DFT results

Compound	Symmetry	Functional	α$_{c}$ (300 K, MLIP) [ppm/K]
hexagonal nickel bismuthide	P6$_{3}$/mmc, #194	a learned potential, quasi-harmonic to first order, on a structure that the potential relaxed and DFT didn't	15.8
Mn3Co4As4	P-43m	a learned potential, quasi-harmonic to first order, on a structure that the potential relaxed and DFT didn't	12.8
LaAsO4	I41/amd	a learned potential, quasi-harmonic to first order, on a structure that the potential relaxed and DFT didn't	5.8
cubic ZnCo$_{2}$Ti$_{3}$	Fd-3m, #227	a learned potential, quasi-harmonic to first order, on a structure that the potential relaxed and DFT didn't	10.2
orthorhombic Ti$_{2}$LiN$_{3}$	Immm, #71	a learned potential, quasi-harmonic to first order, on a structure that the potential relaxed and DFT didn't	14.0
Ti2OH	R-3m	a learned potential, quasi-harmonic to first order, on a structure that the potential relaxed and DFT didn't	4.1
YAlTeO6	P312	a learned potential, quasi-harmonic to first order, on a structure that the potential relaxed and DFT didn't	4.4
cubic Co$_{16}$Zr$_{6}$As$_{7}$	Fm-3m, #225	a learned potential, quasi-harmonic to first order, on a structure that the potential relaxed and DFT didn't	10.6
cubic La$_{3}$Se$_{4}$	I-43d, #220	a learned potential, quasi-harmonic to first order, on a structure that the potential relaxed and DFT didn't	15.8
trigonal Al$_{3}$ScSe$_{6}$	P-31c, #163	a learned potential, quasi-harmonic to first order, on a structure that the potential relaxed and DFT didn't	4.7
cubic Ga$_{3}$Ni$_{8}$TiMg$_{3}$Ge	Pm-3m, #221	a learned potential, quasi-harmonic to first order, on a structure that the potential relaxed and DFT didn't	15.7
tetragonal Al$_{11}$Mn$_{13}$Cu$_{4}$Te$_{32}$	P-4, #81	a learned potential, quasi-harmonic to first order, on a structure that the potential relaxed and DFT didn't	1.5